Computed values

Compound & Case & Method & Remark & Result \\
\hline
(101)-oriented alpha-cristobalite SiO$_{2}$ with 4.9 Q3 Si-OH surface sites per nm² & band of the Si-O stretch of OH bonded to Si (mixed with the bend of OH bonded to Si; motion of the slab's own bonds; the higher in wavenumber of 2 such; 6 modes per cell) at the reacting site before the step O-HfCl3* + Me2NNH2 → O-HfCl2(NHNMe2)* + HCl (earlier: HfCl4 binds at O-H and loses Cl as HCl), slab model with a cell area of 1.6 nm² & r2SCAN+rVV10 & such values missed their lab check in r2SCAN+rVV10 & ω$_{harm}$ (lowest mode of the band) 906 1/cm; highest harmonic frequency in the band 991 1/cm; harmonic vibrational frequency for an electric field normal to the surface 923 1/cm; band position (harmonic, electric vector parallel to the surface) 950 1/cm \\
clean Ir(111) surface & band of the umbrella of CH3 bonded to C (2 modes per cell) at the reacting site after the step ZnEt2 → ZnEt* + Et*, slab model with a cell area of 1.0 nm² & r2SCAN+rVV10 & such values missed their lab check in r2SCAN+rVV10; noisy force constants; the product may have lower forms & ω$_{harm}$ (lowest mode of the band) 1370 1/cm; highest harmonic frequency in the band 1389 1/cm \\
bare W(110) & band of the bend of CH bonded to two C and Ru (mixed with the C-C stretch of CH bonded to two C and Ru; the 4th highest in wavenumber of 6 such; 2 modes per cell) at the reacting site after the step RuCp2 → Ru(C5H5)* + C5H5*, 1.1 nm² cell & r2SCAN+rVV10 & such values missed their lab check in r2SCAN+rVV10; the product may have lower forms & ω$_{harm}$ (lowest mode of the band) 1015 1/cm; highest harmonic frequency in the band 1023 1/cm \\
otherwise H-passivated (110) surface of Ge & band of the bend of GeH bonded to three Ge (2 modes per cell) beside the reacting site before the step AsH3(g) → AsH2* + H* (at two bonded surface atoms (bare Ge and bare Ge)), slab model with a cell area of 1.4 nm² & r2SCAN+rVV10 & - & ω$_{harm}$ (lowest mode of the band) 566 1/cm; highest harmonic frequency in the band 580 1/cm \\
β-Si$_{3}$N$_{4}$(0001) with 6.0 NH$_{2}$/nm² and 6.0 NH/nm² & band of the C-C stretch of CH bonded to two C (mixed with the bend of CH bonded to two C; the highest in wavenumber of 3 such; 2 modes per cell) at the reacting site after the step N-H* + SiPh(OMe)3 → N-SiPh(OMe)2* + MeOH, slab model with a cell area of 1.5 nm² & r2SCAN+rVV10 & such values missed their lab check in r2SCAN+rVV10; the product may have lower forms & ω$_{harm}$ (lowest mode of the band) 1601 1/cm; highest harmonic frequency in the band 1626 1/cm \\
Ru(0001), with a quarter layer of O in hcp hollows (2×2) & band of the antisymmetric deformation of CH3 bonded to Ru (2 modes per cell) at the reacting site after the step Pt(MeCp)Me3 → Pt(MeCp)Me2* + Me*, 1.0 nm² cell & r2SCAN+rVV10 & such values missed their lab check in r2SCAN+rVV10; the product may have lower forms & ω$_{harm}$ (lowest mode of the band) 1416 1/cm; highest harmonic frequency in the band 1422 1/cm \\
(OH + H)/Si(100)-(2×1) with one pair on every dimer and all pairs oriented alike along the row & band of the Si-H stretch of SiH bonded to three Si (2 modes per cell) at the reacting site after the step O-H* + O-MoO2Cl* → (O)2MoO2* + HCl (earlier: MoO2Cl2 binds at O-H and loses Cl as HCl), slab model with a cell area of 1.2 nm² & r2SCAN+rVV10 & the product may have lower forms & ω$_{harm}$ (lowest mode of the band) 2174 1/cm; highest harmonic frequency in the band 2181 1/cm \\
clean Mo(110) surface & band of the in-plane vibration of H bonded to three Mo (mixed with the up-and-down vibration of H bonded to three Mo; 2 modes per cell) at the reacting site after the step Me* → CH2* + H* (earlier: Me is adsorbed alone), slab model with a cell area of 1.1 nm² & r2SCAN+rVV10 & such values missed their lab check in r2SCAN+rVV10; the product may have lower forms & ω$_{harm}$ (lowest mode of the band) 780 1/cm; highest harmonic frequency in the band 815 1/cm \\
AlN(10-10), with one OH on each top Al and one H on each top N & band of the antisymmetric Al-N stretch of NH bonded to three Al (2 modes per cell) at the reacting site before the step O-H* + MoO2Cl2 → O-MoO2Cl* + HCl, 0.9 nm² cell & r2SCAN+rVV10 & less sure, as it couples to atoms that were held & ω$_{harm}$ (lowest mode of the band) 647 1/cm; highest harmonic frequency in the band 664 1/cm \\
amorphous InGaZnO4 with 6.9 OH per nm² & band of the umbrella of CH3 bonded to C (3 modes per cell) at the reacting site before the step O-SiH2(NHtBu)* + H2O → O-SiH2(OH)* + tBuNH2 (earlier: SiH2(NHtBu)2 binds at O-H and loses NHtBu as tBuNH2), 1.2 nm² cell & r2SCAN+rVV10 & such values missed their lab check in r2SCAN+rVV10; one small patch, and a learned potential made the glass & ω$_{harm}$ (lowest mode of the band) 1377 1/cm; highest harmonic frequency in the band 1406 1/cm; harmonic vibrational frequency for an electric field normal to the surface 1385 1/cm; band position (harmonic, electric vector parallel to the surface) 1391 1/cm \\
clean Cu(111) surface & band of the bend of CH bonded to two C and Cu (mixed with the C-C stretch of CH bonded to two C and Cu; the 4th highest in wavenumber of 8 such; 2 modes per cell) at the reacting site after the step RuCp2 → Ru(C5H5)* + C5H5*, slab model with a cell area of 0.9 nm² & r2SCAN+rVV10 & such values missed their lab check in r2SCAN+rVV10; the product may have lower forms & ω$_{harm}$ (lowest mode of the band) 984 1/cm; highest harmonic frequency in the band 1005 1/cm \\
4H-SiC(0001), with one OH on each top Si atom & band of the O-H stretch of hydrogen-bonded OH bonded to Si (the highest in wavenumber of 3 such; 3 modes per cell) at the reacting site after the step O-H* + HfCl4 → O-HfCl3* + HCl, 1.0 nm² cell & r2SCAN+rVV10 & an idealized termination; the product may have lower forms & ω$_{harm}$ (lowest mode of the band) 3648 1/cm; highest harmonic frequency in the band 3696 1/cm; harmonic vibrational frequency for an electric field normal to the surface 3677 1/cm; band position (harmonic, electric vector parallel to the surface) 3672 1/cm \\
hydroxylated α-Al$_{2}$O$_{3}$(0001) surface with 15.3 bridging OH groups per nm² & band of the antisymmetric C-H stretch of CH2 bonded to C and Ru (2 modes per cell) at the reacting site after the step Ru(dmbd)(CO)3 → Ru(dmbd)(CO)2* + CO (dmbd = 2,3-dimethylbutadiene), slab model with a cell area of 1.4 nm² & r2SCAN+rVV10 & such values missed their lab check in r2SCAN+rVV10; the product may have lower forms & ω$_{harm}$ (lowest mode of the band) 3146 1/cm; highest harmonic frequency in the band 3152 1/cm \\
clean Rh(111) surface & band of the umbrella of CH3 bonded to C (2 modes per cell) at the reacting site after the step ZnEt2 → ZnEt* + Et*, slab model with a cell area of 1.0 nm² & r2SCAN+rVV10 & such values missed their lab check in r2SCAN+rVV10; the product may have lower forms & ω$_{harm}$ (lowest mode of the band) 1363 1/cm; highest harmonic frequency in the band 1389 1/cm \\
clean Al(111) surface & band of the Al-Cl stretch of Cl bonded to Al and Mo (2 modes per cell) at the reacting site after the step MoCl5 → MoCl4* + Cl*, slab model with a cell area of 1.1 nm² & r2SCAN+rVV10 & such values missed their lab check in r2SCAN+rVV10; the product may have lower forms & ω$_{harm}$ (lowest mode of the band) 324 1/cm; highest harmonic frequency in the band 334 1/cm \\
hydroxylated ($\bar{1}$11)-oriented monoclinic HfO$_{2}$ surface with 2.3 × 10¹⁴ terminal and 2.3 × 10¹⁴ bridging OH per cm² & band of the umbrella of CH3 bonded to C (2 modes per cell) at the reacting site after the step O-H* + GaEt3 → O-GaEt2* + C2H6, slab model with a cell area of 1.3 nm² & r2SCAN+rVV10 & such values missed their lab check in r2SCAN+rVV10; the product may have lower forms & ω$_{harm}$ (lowest mode of the band) 1376 1/cm; highest harmonic frequency in the band 1389 1/cm \\